Q: What does r²SCAN+rVV10 give for K2PtCl6-type Rb2ZrCl6?
A: The isochoric specific heat at 298 K is 0.448 J/(g K).

Q: What does DFT (r2SCAN) give for rhombohedral Zr8C5N3 [R-3m, rhombohedral]?
A: The highest mode slope is 3.2 cm-1/GPa, the highest mode Gruneisen parameter is 1.19, the least Gruneisen parameter of modes from 50 cm-1 is 1.19 and the bulk modulus is 243 GPa.